Within DFT-r2SCAN, CdSnSeO₆ (No. 149) is found to have a minimum optical phonon frequency ω_min at the Γ point (imaginary modes negative) of 109.1 cm^-1, a mean clamped-ion dielectric constant of 4.003, a directionally averaged long-wavelength refractive index of 2.001 and a birefringence Δn (ne − no) of -0.148.
Within DFT-r2SCAN, BaGa (No. 166) (+1.5% axial strain in the [112̄0] direction) is found to have an average volume per atom of 39.8 Å³/atom.
ordered YSc₀.₅In₀.₅N₂ (No. 65) (at a pressure of 4 GPa) was studied in DFT-PBEsol, where its calculated minimum direct energy gap equals 0.732 eV.
Within revTPSS, ordered Mo₀.₅W₀.₅S₃ (No. 12) (remark: doubtful: it includes the strain energy of another functional's geometry) is found to have a ΔH_mix relative to MoS₃ (Imma) and WS₃ (Imma) of -1.740 meV per atom.
Ag₈SF₆ (No. 148) (+1.5% equibiaxial strain in (101̄0), other strain components zero) was studied in PET-MAD-S 1.6 (machine-learned potential), where its minimum optical phonon frequency ω_min at the Γ point (imaginary modes negative) equals 22.49 cm^-1.
Cu₂NiPt (No. 123) was studied in LDA (VWN), where its ⟨vF⟩ equals 2.373 10⁵ m/s.
Rb₂Li₂ThO₄ (No. 12) was studied in r²SCAN+D3(BJ)-ATM (remark: without LO-TO splitting), where its highest optical phonon frequency at Γ equals 580 cm^-1.
NbCu5 (Cmmm) was studied in HSE12s, where its average DOS within approximately ±0.2 eV of the Fermi level equals 0.281 states/eV per atom.
GaInNAs (No. 31) (biaxially strained by -1% in the (001) plane) was studied in optB88-vdW, where its average DOS within approximately ±0.2 eV of the Fermi level equals 0.032 states/eV per atom, its E(ε) − E(0) equals 1.467 meV per atom and its average in-plane stress (σxx + σyy)/2 (tensile > 0) equals -1.155 GPa.
Experiment gives NaCl (Fm-3m) a band gap of 8.5 eV (rock-salt, approximate). rock-salt sodium chloride (No. 225) was studied in DFT-HSE06, where its calculated Eg equals 6.55 eV.
Within DFT-PBEsol, Mg₃NBi (No. 221) (remark: without LO-TO splitting) is found to have a highest optical phonon frequency at Γ of 411 cm^-1.
Within DFT-PBEsol, Sr3VBiO8 (R3m) is found to have an average electron effective mass of 0.33 m_0.
Within SevenNet-0 (machine-learned potential), CsRbSe (No. 216) is found to have a minimum optical phonon frequency ω_min at the Γ point (imaginary modes negative) of 54.03 cm^-1.
Within DFT-PBEsol, BaMg₂CdGa (No. 107) is found to have a K0 of 38 GPa.
Within DFT-r2SCAN, Sr₂IrRuFe₂Ge₄ (No. 21) is found to have an average volume per atom of 18.8 Å³/atom.
Li₄RaSb₂ (No. 166) was studied in SCAN+rVV10, where its ΔHf equals -0.83 eV/atom.
FrCs₄HBr₄ (No. 87) (-1.5% axial strain in the [100] direction) was studied in DD-r²SCANH+SOC, where its calculated minimum direct energy gap equals 5.902 eV.
Within r²SCAN+rVV10, Pb₂TeCl₂ (No. 166) is found to have an average electron effective mass of 0.25 m_0.
TiMoS3Te (P3m1) was studied in r²SCAN+rVV10, where its average volume per atom equals 20.3 Å³/atom.
Within TPSS, Mg₃Hg₂ZnTe₆ (No. 156) (remark: doubtful: it includes the strain energy of another functional's geometry) is found to have a ΔHf of -0.55 eV/atom.
TaNbCN (Pmm2) was studied in PET-OMat-S (machine-learned potential) (remark: without LO-TO splitting), where its highest optical phonon frequency at Γ equals 625 cm^-1.
Ta2Al3Pb (Fmmm) was studied in optB88-vdW (remark: without LO-TO splitting), where its highest optical phonon frequency at Γ equals 340 cm^-1.
Within HSEsol, In3GaP2Sb2 (Cm) (at 2 GPa) is found to have a calculated Eg of 0.38 eV.
Within DFT-PBEsol, ordered In₀.₅Ga₀.₅AlO₃ (No. 148) (+1% axial strain in the [0001] direction) is found to have an average volume per atom of 10.7 Å³/atom.
Within DFT-r2SCAN, BaAgAu₂Zn (No. 119) is found to have an out-of-plane (c-axis) ρλ product of 15.04 10⁻¹⁶ Ω m².
NbAl (No. 187) was studied in DFT-PBEsol (remark: without LO-TO splitting), where its highest optical phonon frequency at Γ equals 341 cm^-1.
K3TeO4Cl (P-43m) was studied in DFT-HSE06, where its ΔHf equals -1.55 eV/atom.
Cu₂CdSiSSe₃ (No. 8) was studied in DFT-r2SCAN, where its average volume per atom equals 21.5 Å³/atom.
MgBi₂ (No. 98) was studied in DFT (LDA), where its ΔHf equals -0.08 eV/atom.
RbTlPb₂Cl₆ (No. 146) (same cell size and shape as KTlPb₂Cl₆) was studied in WC, where its calculated minimum direct energy gap equals 2.756 eV.
VSnTaS₆ (No. 156) was studied in rVV10, where its minimum optical phonon frequency ω_min at the Γ point (imaginary modes negative) equals -117.5 cm^-1.
In experiments on Zn (P63/mmc), the plasma energy is 10 eV. Within DFT-PBEsol, zinc (No. 12) is found to have an average DOS within approximately ±0.2 eV of the Fermi level of 0.202 states/eV per atom, a ⟨vF⟩ of 13.24 10⁵ m/s, an intraband plasma frequency ωp (isotropic average) of 9.135 eV, an orientation-averaged ρλ product of 9.075 10⁻¹⁶ Ω m² and an energy relative to hcp of 17.01 meV per atom.